First-principles data

When gaseous BCl2Br⁺ (doublet, cation of: bromodichloroborane) is calculated with ωB97X-D3(BJ), the E_ZPE is 0.185 eV.
We ran r2SCAN-D4/SMD//B3LYP-D4 on the aqueous cleavage of the Si-N bond of Si(NH2)3-NHSiH3 (a cluster model of silicon nitride) by acetic acid (3 further explicit waters, etchant at 1 mol/L, associative path) (remark: this method missed its lab check; in ωB97M-V/SMD it lies below a neighboring minimum, so is no barrier from that side) and found that its G_rel of the 4th TS (H transfer, 25 °C, zero at separated reactants) is 10.0 kJ mol⁻¹ and its ΔG‡ of TS5 measured from the separated reactants (H-transfer step, 25 °C) is 13.3 kJ mol⁻¹.
We ran HSE06 on r2SCAN geometries on a Zn atom (bonded to 4 O; to 5 O without the defect; 2.57 Å from the defect) at an O vacancy holding one H (charge -1; as H on metal; the missing O was bonded to 1 Ga and 2 Zn; nearest metals Zn at 1.6 Å, Ga at 1.6 Å, Zn at 2.2 Å, Zn at 2.6 Å and In at 3.3 Å) in amorphous In-Ga-Zn oxide (In:Ga:Zn = 2:1:1) (remark: such values missed their lab check; a learned potential made the glass; the structure isn't a minimum in HSE06; it may ionize in a larger cell; metals trap two of the electrons, and in HSE06 such forms are almost never as stable as charge +1) and found that its C_Q(⁶⁷Zn) is -20.8 MHz.
We ran r2SCAN on r2SCAN+rVV10 geometries on an unsupported 8-cation-layer ZrO2 (201) slab cleaved from the antipolar Pbca phase (10.1 x 5.3 x 5.1 Å reference cell for hkl, uncovered surfaces) (remark: not checked against measurements) and found that its surface energy σ (mean of both faces) is 1.53 J/m^2, its relative energy with the bulk monoclinic (P21/c) phase set to zero is 489.1 meV per cation, its energy of the parent bulk crystal relative to the bulk monoclinic (P21/c) phase is 39.8 meV per cation and its absolute value of the vacuum-level discontinuity across the film is 0.00 eV.
When gaseous TeO2(OH) (name: hydroxodioxotellurium) is calculated with PBE0-D3(BJ)//ωB97X-D3(BJ) (remark: not checked against measurements), the vertical ionization potential is 10.51 eV, the adiabatic IE with rearrangement upon ionization is 9.35 eV, the EA_vert is 3.45 eV, the EA_adiab is 3.85 eV and the vertical detachment energy of the anion is 3.97 eV.
When an O atom (bonded to 1 Ga and 2 Zn at 1.82 to 1.94 Å) in amorphous Ga-Zn-O with Ga:Zn = 2:1 (quenched structure 2, no defects) is calculated with HSE06 on r2SCAN geometries (remark: such values missed their lab check; a learned potential made the glass), the nuclear quadrupole coupling constant C_Q of ¹⁷O is 5.57 MHz.
When the elementary step CCHCHCHCH(C)O* + * → CHCHCHC* + CCHO* on Ru(10-11) is calculated with RPBE//rev-vdW-DF2 (remark: not checked against measurements), the reaction energy with each species adsorbed separately is -0.86 eV.
When an adlayer of CH3 on Al-terminated θ-CuAl2(001) (1.46 nm² cell) is calculated with rev-vdW-DF2, the surface work function at 0.7 adsorbates/nm² is 4.15 eV, the average QTAIM (Bader) charge per adsorbate at 0.7 nm⁻² is -0.72 e, the surface work function at 2.7 adsorbates/nm² is 4.40 eV, the average QTAIM (Bader) charge per adsorbate at 2.7 nm⁻² is -0.71 e, the surface work function at 5.5 adsorbates/nm² is 4.48 eV and the average QTAIM (Bader) charge per adsorbate at 5.5 nm⁻² is -0.70 e.
When the C-N interstitial pair in iridium (Ir) [Fm-3m, No. 225] (108-atom host supercell) is calculated with RPBE on rescaled r2SCAN geometries (remark: not checked against measurements; may not be converged with the cell's size), the binding energy E_b in the most energetically favorable arrangement identified (positive values indicate attraction) is 0.047 eV.
We ran PBEsol on (Li, Si)-codoped w-AlN with Li on 4.17% and Si on 8.33% of cation sites (σ = 0, single SQS configuration, Al42Si4Li2N48) (remark: the same calculation in r2SCAN+rVV10 missed its lab check) and found that its kt² is 7.5 %.
When HfCl4 adsorbed on a full inhibitor layer of 1,2,4-triazole (bound by triazole + NH2* → C2H2N3* + NH3; 3.4 per nm²), less one molecule per cell, on amorphous Si3N4 with 4.3 NH2 and 4.3 NH per nm² (1.16 nm² cell, gas at 10 Pa) is calculated with transition-state theory on rev-vdW-DF2//r2SCAN+rVV10 (remark: not checked against measurements; one patch of a glass that a learned potential made; the slab has a lower form; with estimated vibrations), the log10 of the equilibrium fractional coverage by the intact molecule at 250 °C, ignoring reactions is 0.0.
We ran r2SCAN on interstitial Ru in ferroelectric LiNbO3 [R3c] (remark: the guest may have taken a host atom's site) and found that its d_NN(Ru–O) at q = +5 is 1.92 Å, its d_NN(Ru–O) at q = +4 is 1.92 Å, its d_NN(Ru–O) at q = +3 is 2.01 Å and its d_NN(Ru–O) at q = +2 is 2.08 Å.
We ran LAK with a full core hole on r2SCAN geometries on an O atom (neighbours Ga at 1.80 Å (which has 4 O), Ga at 1.83 Å (4 O), Ga at 2.34 Å (5 O); 2.99 Å from the defect) at an O vacancy (charge +2; the missing O was bonded to 1 Ga and 2 Zn; nearest metals Zn at 2.4 Å, Zn at 2.6 Å, Ga at 2.8 Å, Ga at 3.4 Å and Ga at 3.4 Å) in amorphous oxide with a metal composition of In:Ga:Zn = 1:3:2 (broadened by 1 eV, energy scale aligned to the experimental peak of ZnO) (remark: such values missed their lab check; a learned potential made the glass) and found that its X-ray absorption peak energy E_p (O K edge, 5th of 5 peaks) is 546.7 eV.
We ran ωB97M-V//ωB97X-D3(BJ) on the gas-phase ion-pair formation e⁻ + AuMe(PMe3) → Au(PMe3)⁺ + CH3⁻ + e⁻ (remark: not checked against measurements) and found that its E_th (thermochemical, 0 K) is 8.75 eV.
When a near-interface Si dangling bond with two Si and one Ge back-bonds in the HfO2/SiO2/Si-strained Si0.75Ge0.25(001) stack (0.4 Å into the Si0.75Ge0.25 from interface 1, the upper (001) face of Si0.75Ge0.25 against SiO2, total charge 0, reaction: among the atoms of Si• + HF, a step that breaks Ge-Si, Hf-F and O-H and forms Si-F and Si-H) is calculated with HSE06 (remark: one path at one site in one model; not checked against measurements), the reaction energy is 0.92 eV.
We ran PBEsol on Sc3MgRu2 [P4/mmm] (r2SCAN structure) and found that its Sharvin conductance per unit area through the (001) plane is 0.597 ×10¹⁵ S/m², its Sharvin conductance per unit area through the (100) plane is 0.527 ×10¹⁵ S/m², its Sharvin conductance per unit area through the (110) plane is 0.596 ×10¹⁵ S/m², its Sharvin conductance per unit area through the (101) plane is 0.579 ×10¹⁵ S/m² and its Sharvin conductance per unit area through the (111) plane is 0.612 ×10¹⁵ S/m².
When rock salt Al0.67Sc0.33N with Ge on 18.8% of the cation sites and compensating vacancies on 6.25% of the cation sites (stress-free, one quasi-random Al20Sc16Ge9N48 cell) is calculated with r2SCAN+rVV10 (remark: the same calculation in HSE06 missed its lab check), the calculated VBM–CBM gap (counting any defect levels) is 1.44 eV.
When Ga_Hf in hafnium zirconate (HfZrO4) [Pc, No. 7] (spin magnetic moments of 0 and 1 μB in charge states -1 and -2, respectively) is calculated with HISS (remark: one charge is never the lowest (negative U); such values missed their lab check), the Franck–Condon relaxation energy in charge state -1 after a vertical transition from charge state -2 is 1.60 eV, the Huang–Rhys factor for lattice relaxation after the charge-state change -2 → -1, evaluated in charge state -1 is 40, the effective phonon energy ħΩ in charge state -1, along the -1/-2 configuration coordinate is 36 meV and the effective phonon energy ħΩ in charge state -2, along the -1/-2 configuration coordinate is 30 meV.
We ran r2SCAN + T-matrix and Boltzmann transport on Ga_C in β-carborundum (defect density 1e20 cm-3, +2 charge state, 3 unpaired spins, 300 K, BTE-RTA, electron-phonon scattering not included) (remark: this method missed its lab check on dopants that give free carriers; the defect's scattering is probably a little low; leaves out scattering by the defect's spin or reorientation; may not be converged in the phonon mesh) and found that its frequency below which phonons carry 50% of the heat is 2.0 THz and its phonon mean free path Λ corresponding to a normalized cumulative thermal conductivity of 50% is 2400 nm.
We ran r2SCAN on an added fluorine atom in amorphous Ta4N5 (in one cell, at the highest saddle of the easiest endless path, with nearby atoms Ta 2.00, Ta 2.15, N 2.16, N 2.21 Å away) (remark: a learned potential made the glass) and found that its partial charge on fluorine from Bader analysis is -0.76 e, its F partial volume (approx.) is 7.3 Å^3 and its largest shift in a host atom's position (one nitrogen atom) is 0.59 Å.
When CH2C adsorbed on the Al/Ni-terminated NiAl(110) surface is calculated with rev-vdW-DF2, the smallest bond length between C of the adsorbate and Ni of the surface is 1.90 Å, the smallest bond length between C of the adsorbate and Al of the surface is 2.19 Å, the C–C bond distance in the adsorbate is 1.41 Å and the d_C–H of the adsorbed species is 1.10 Å.
We ran a collision-limit estimate on ωB97M-V//PBE0-D3(BJ) on the gas-phase reaction Li(OMe) → Li + OMe (remark: not checked against measurements) and found that its upper bound on log10(k∞/s⁻¹) at 200 °C is -24.6, its upper bound on log10(k∞/s⁻¹) at 300 °C is -17.5 and its upper bound on log10(k∞/s⁻¹) at 400 °C is -12.4.
When the Zn + Nb system (two neutral atoms in free space) (spin treatment: unrestricted, state: lowest found) is calculated with scalar-relativistic CCSD(T) (remark: unlike r2SCAN's), the N_α − N_β at R = 1.4 Å is 3.
When MeOH adsorbed on a free monolayer of MoS2 (0.72 intact molecules per nm²) is calculated with r2SCAN+rVV10, the shortest adsorbate-surface O(ads)···S(surf) contact (non-bonded) is 3.22 Å, the largest change in carbon-oxygen bond length on adsorption is 0.002 Å, the largest change in carbon-hydrogen bond length on adsorption is 0.001 Å and the largest change in oxygen-hydrogen bond length on adsorption is 0.001 Å.
When the band of the Si-Si stretch of SiH2 bonded to Si (one mode per cell) at the reacting site after the step Si2H6(g) → Si2H5* + H* (at the two atoms of one dimer (bare Si and bare Si)) on clean Si0.75Ge0.25(001)-2×1 (slab model with a cell area of 2.4 nm²) is calculated with PBEsol (remark: not checked against measurements; the product may have lower forms), the I_IR per cell (E ⊥ surface) is 0.8 km/mol.
We ran harmonic transition-state theory on optB88-vdW//rev-vdW-DF2 on the reaction Hf(N(CH3)2)2N* + H* → Hf(N(CH3)2)N* + HN(CH3)2* on Hf/N-terminated HfN(100) (remark: the same calculation in rev-vdW-DF2 missed its lab check on barriers; the program warned about an electronic state; the saddle is only one stage's, and another may be higher; a much lower path may exist; DFT didn't follow the whole path) and found that its log10 of the site-normalized forward rate constant in s⁻¹ at unit coverages, 200 °C is -15.1, its log10 of the site-normalized forward rate constant in s⁻¹ at unit coverages, 300 °C is -10.1, its log10 of the site-normalized forward rate constant in s⁻¹ at unit coverages, 400 °C is -6.7 and its common logarithm of the rate constant of the back reaction in s⁻¹ per site, at 300 °C and unit coverages is 5.0.
When a free-standing (001) film of 4 cation layers cut from monoclinic (P21/c) HfO2 (with 2 × (O replaced by 2 F) on each face per 26 Å² cell) is calculated with r2SCAN+rVV10 (remark: not checked against measurements), the mean cation–anion bond length in cation layer 1 (numbered from the surface, average of the two faces) is 2.074 Å and the mean cation–anion bond length in cation layer 2 (numbered from the surface, average of the two faces) is 2.128 Å.
We ran r2SCAN on a nearest-neighbor Ga_Si–H_i pair in zinc-blende SiGe (an ordered alloy, charge 0, Cs symmetry, atom: the defect's H, with 1 Ge and 1 Ga as neighbours) and found that its highest single-atom vibrational wavenumber with all other atoms frozen is 2175 cm-1 and its ν̃_E (intermediate-stiffness axis, all other atoms fixed) is 330 cm-1.
When Ga_Cd in zinc-blende cadmium monosulfide (Δμ_i = 0 for all elements, relative to the elemental phases) is calculated with HSE06 (remark: not checked against measurements), the energy of defect formation with the Fermi level at the gap centre is -0.56 eV, the equilibrium charge state for a mid-gap Fermi level is 1 e and the defect formation energy of the +1 charge state for E_F at the valence band edge is -1.61 eV.
We ran r2SCAN on palladium hopping between interstitial positions in low quartz (silicon(IV) oxide) (path: the lowest for long-range travel along one line, charge +1) (remark: a rival form or path lies close; the supercell may bias an open shell's anisotropy; not checked against measurements) and found that its ∂E_m/∂ε_biax in the (001) plane, tensile strain positive is -27 meV/%, its smallest signed change in migration barrier per unit tensile strain over all orientations, uniaxial stress along [100] is -36 meV/% and its highest change in migration barrier per unit tensile strain over all orientations, uniaxial stress along [100] is 11 meV/%.
We ran HSE06 on r2SCAN geometries on an O atom (bonded to 1 In and 3 Zn at 1.99 to 2.20 Å) in amorphous In-Zn-O with In:Zn = 1:2 (quenched structure 2, no defects) (remark: such values missed their lab check; a learned potential made the glass) and found that its nuclear quadrupole coupling constant C_Q of ¹⁷O is -3.52 MHz.
When *Al(C2H5)3Cl + *Ta(CH3)3Cl → *Ta(C2H5)(CH3)3Cl + *Al(C2H5)2Cl on Al-terminated Al3Ta(110) is calculated with harmonic transition-state theory on rev-vdW-DF2 (remark: this method missed its lab check on barriers; the barrier may be too low, as DFT didn't follow the whole path; a much lower path may exist; an earlier saddle may be higher), the log10 of the site-normalized forward rate constant in s⁻¹ at unit coverages, 200 °C is -8.6, the log10 of the site-normalized forward rate constant in s⁻¹ at unit coverages, 300 °C is -5.0, the log10 of the site-normalized forward rate constant in s⁻¹ at unit coverages, 400 °C is -2.4 and the common logarithm of the rate constant of the back reaction in s⁻¹ per site, at 300 °C and unit coverages is 0.2.